- CaLaZn (space group I4mm), (1 0 0) face, 5.4 Å film: DFT-r2SCAN mean distance to the nearest neighbour 3.068 Å, distance between the film's outermost nuclei 3.811 Å, shortest distance between two atoms 2.926 Å
- CoCl3 (space group P-31m), sheet, 1 layer: r2SCAN+rVV10 mean distance to the nearest neighbour 2.239 Å, height between the outermost atoms 2.531 Å, lattice constant a 5.723 Å
- TiRhPtAu (space group I-4m2), (1 0 0) face, 7.9 Å film: DFT-r2SCAN mean distance to the nearest neighbour 2.661 Å, distance between the film's outermost nuclei 6.350 Å, shortest distance between two atoms 2.571 Å
- BaRhO6I (space group P312), (11-20) surface, 7.9 Å film: DFT-r2SCAN mean distance to the nearest neighbour 1.952 Å, distance between the film's outermost nuclei 7.627 Å, shortest distance between two atoms 1.760 Å
- NbPt3Al2 (space group P4/mmm), (1 1 0) face, 8.0 Å film: DFT-r2SCAN mean distance to the nearest neighbour 2.583 Å, distance between the film's outermost nuclei 6.464 Å, shortest distance between two atoms 2.454 Å
- TaWMo3S10 (space group Cm), sheet, 2 layers: r2SCAN+D3(BJ) mean distance to the nearest neighbour 2.405 Å, height between the outermost atoms 9.203 Å, mean spacing of the layers 6.056 Å
- MnTiF6 (space group Fm-3m), (0 0 1) face, 4.0 Å film: DFT-HSE06 mean distance to the nearest neighbour 1.892 Å, distance between the film's outermost nuclei 3.570 Å, shortest distance between two atoms 1.785 Å
- Mo5Ag (space group C2/m), (1 0 0) face, 7.7 Å film: DFT-r2SCAN mean distance to the nearest neighbour 2.496 Å, distance between the film's outermost nuclei 6.014 Å, shortest distance between two atoms 2.331 Å